Simulation summary

- SbTeSe glass (atomic ratio Sb:Te:Se = 46:39:15): r²SCAN+rVV10 (remark: a learned potential made the glass) ρ 5.735 g/cm^3, elastic modulus (E) 19.511 GPa, ⟨CN⟩ 2.696, avg. bond length 2.846 Å, E_form -0.030 eV atom⁻¹
- In–Zr–Al–O glass (25.9 at.% In, 6.6 at.% Zr, 6.2 at.% Al and 61.3 at.% O): r²SCAN+rVV10 (remark: a learned potential made the glass) ρ 6.069 g/cm^3, elastic modulus (E) 113.981 GPa, avg. CN of cations 5.554, avg. bond length 2.108 Å, E_form -2.338 eV atom⁻¹
- Si–Ge–Mg–O glass (17.7 at.% Si, 11.7 at.% Ge, 6 at.% Mg and 64.7 at.% O): r²SCAN+rVV10 (remark: a learned potential made the glass) ρ 3.005 g/cm^3, elastic modulus (E) 69.184 GPa, avg. CN of cations 4.229, avg. bond length 1.748 Å, E_form -2.511 eV atom⁻¹
- Hf–Lu–O–N glass (32.5 at.% Hf, 4.9 at.% Lu, 43.2 at.% O and 19.4 at.% N): r²SCAN+rVV10 (remark: a learned potential made the glass) ρ 9.838 g/cm^3, elastic modulus (E) 156.166 GPa, avg. CN of cations 5.995, avg. bond length 2.140 Å, E_form -3.081 eV atom⁻¹
- glassy NiTaP (atomic ratio Ni:Ta:P = 54:40:6): DFT-r2SCAN (remark: a learned potential made the glass) ρ 12.943 g/cm^3, ⟨CN⟩ 12.073, avg. bond length 2.673 Å, E_form -0.221 eV atom⁻¹
- Si–Ta–La–O glass (24.7 at.% Si, 5.3 at.% Ta, 3 at.% La and 67.1 at.% O): a learned potential ρ 3.341 g/cm^3, number density (ρN) 64.221 atoms/nm³, cation coordination number (average) 4.386
- Hf–Zr–O glass (29 at.% Hf, 4.3 at.% Zr and 66.7 at.% O): r²SCAN+rVV10 (remark: a learned potential made the glass) ρ 8.92 g/cm^3
- InSiTe glass (atomic ratio In:Si:Te = 17:22:61): r²SCAN+rVV10 (remark: a learned potential made the glass) ρ 4.87 g/cm^3